Computed values

r2SCAN+rVV10 gives wz-GaN with a cation-site Cr concentration of 8.33% (zero pressure, one Ga₄₄Cr₄N₄₈ SQS) an ECN of Ga of 4.0, an average first-shell bond length of Ga of 1.945 Å, an ECN of Cr of 4.0, an average first-shell bond length of Cr of 1.961 Å, an ECN of N of 4.0 and an average first-shell bond length of N of 1.946 Å.